Simulation summary

At the PBEsol level, CuIr2La6(10-11) (space group No. 162) shows a surface energy of 0.75 J/m².
At the HSE06 level, MnCeSr2O6 (space group No. 14) shows a theoretical band gap of 3.80 eV.
According to r2SCAN, ordered Ag2Mg0.875Zn0.125GeO4 (space group No. 82) has a formation energy of -1.44 eV per atom.
At the r2SCAN level, W2HfO8(110) (space group No. 15) shows an ionization energy of 9.46 eV.
According to r2SCAN, against HSE06's band edges, Sb_S in CdCu2GeTeS3 (space group No. 8) has a defect's acceptor level, above the valence-band top of 0.98 eV and a defect's deepest level, from the nearer band edge of 0.22 eV.
According to r2SCAN, Al2CS(110) (space group No. 122) has a surface energy of 1.63 J/m².
According to r2SCAN+rVV10, Ba3SbBO3(10-12) (space group No. 194) (remark: about 0.8 eV more on a face of like energy) has a semilocal electron affinity of 0.61 eV and a semilocal ionisation energy of 2.50 eV.
At the r2SCAN+rVV10 level, InGeSe3 (space group No. 148) shows a shear modulus of 18 GPa and a Young's modulus of 46 GPa.
At the HSE06 without dispersion (on r2SCAN+rVV10's structures) level, tetradymite (Bi2Te2S) (space group No. 166) (scheme: MBD-FI, parts: layers) shows an exfoliation energy in HSE06 without a dispersion term of 0.8 meV/Å².
According to the study of a defect in DD-RSH-CAM (with r2SCAN's lattice and size correction), H_i in ordered In0.5GaAl0.5O3 (space group No. 15) has a formation energy of interstitial H⁺ at the valence-band top, from H2 gas, by DD-RSH-CAM of -3.73 eV.
At the HSE06 level, Zn3Tl4F10 (space group No. 139) shows a theoretical least direct gap of 4.78 eV.
According to an optimally tuned hybrid (PBE-based), double perovskite Ba2YBiO6 (space group Fm-3m) has a tuned share of exact exchange at short range of 22.4 % and a spread of the Wannier function that it's tuned on of 1.32 Å².